Simulation summary

diamond cubic Si, Zn-Fe pair (Zn$_{\mathrm{Si}}$–Fe$_{\mathrm{i}}$), net spin moment: 4 μB for charge 0, 3 μB for charge -1; r2SCAN; ΔQ in the one-dimensional configuration coordinate diagram (0/-1): 1.32 amu^½ Å; largest atomic displacement between the 0 and -1 charge states: 0.14 Å